Calculated properties

Si3Ti5 [P63/mcm], C trapped at a vacancy of Si, vacancy creation plus C insertion beside 6 Ti, CH4 dissociating to supply C and give off H2, removed Si at the pure element's chemical potential by r²SCAN+rVV10 on rescaled r²SCAN geometries (remark: not checked against measurements) => E_sol (no ZPE) 3.08 eV, dissolution energy with r2SCAN zero-point correction 2.51 eV
amorphous SiO_x (x = 1.75) in a supercell of composition Si40O70, one triplet O2 molecule, most favorable site in one cell, center to nearest glass atom 2.97 Å before insertion, shortest contact after insertion 3.02 Å for O–O by r²SCAN+rVV10 (remark: not checked against measurements; the glass is a bond-switching model; the search can miss sites where the gas takes an electron or reacts) => dissolution energy (referenced to the free gas, negative if favorable) -0.30 eV, zero-point correction to the dissolution energy 0.02 eV